Simulation summary

[r2SCAN meta-GGA] KIn2CP (P4mm), -2.25% biaxial strain in the (110) plane, other dimensions held (remark: doubtful): electronic density of states near the Fermi level (within about 0.2 eV) = 0.077 states/eV per atom
[DFT (PBE)] K₂OsCl₅Br (I4mm, no. 107), -3% biaxial strain parallel to (001): electronic density of states near the Fermi level (within about 0.2 eV) = 0.586 states/eV per atom, spin polarization near the Fermi level = -99.94 %, maximum spin magnetic moment on a single atom = 1.451 Bohr magnetons, strain energy per atom = 3.694 meV/atom, average in-plane normal stress (+ tensile, − compressive) = -0.709 GPa